First-principles data

* Cr₄S₃OBr₄, atomically thin sheet, both in-plane lattice constants changed by +0.5%: HSE03 (remark: doubtful: the step to a band edge, which was taken from another method's bands, may not hold here) IP 6.87 eV
* CoNiAl₂ (space group #123), (100) plane strained biaxially by +2.4%, remaining dimensions unchanged: LAK DOS within ~0.2 eV of EF 0.538 states/eV per atom, average vF 3.850 10⁵ m/s
* Fe₆PtNi (space group #123): SCAN DOS within ~0.2 eV of EF 0.615 states/eV per atom, spin polarization ratio near the Fermi energy -61.75 %, highest spin magnetic moment among all atomic sites 2.957 μ_B
* Ag₂BiNbO₆ (space group #148): PBE0 (remark: doubtful: the step to a band edge, which was taken from another method's bands, may not hold here) calculated lowest direct bandgap 2.018 eV
* TaWAs₄ (space group #65): PET-OMAD-S (machine-learned potential) average volume per atom 16.1 Å^3/atom
* SnSiO₄ (space group #187), in the TiSiO₄ lattice: DFT-PBE mean nearest-neighbour (NN) spacing 1.649 Å, average distance from the Sn site to its 4 nearest neighbors 1.863 Å
* HfZr (space group P-6m2): DFT-PBEsol average volume per atom 22.1 Å^3/atom
* Mg₃NiO₄ (space group #221): DFT (LDA) (remark: not the ground state) DOS within ~0.2 eV of EF 0.192 states/eV per atom, spin polarization ratio near the Fermi energy -0.95 %, isotropic shear modulus μ (Hill approximation) 131.5 GPa, aggregate Young's modulus Y (VRH) 320.7 GPa, C11 371.2 GPa, C12 99.84 GPa
* MnCoF₂Cl₂ (space group #65): MACE-MPA-0 (machine-learned potential) (remark: without LO-TO splitting) highest optical phonon frequency at Γ 415 1/cm
* Mn₃PtZn₄ (space group #65), NSP calculation: DFT-PBEsol DOS within ~0.4 eV of EF 1.118 states/eV per atom
* Au3Ge (space group Fm-3m), at 15 GPa: DFT (LDA) DOS within ~0.2 eV of EF 0.159 states/eV per atom, average vF 13.23 10⁵ m/s
* AlB₇N₈ (space group #35): PBE+D3(BJ) formation energy per atom -1.11 eV/atom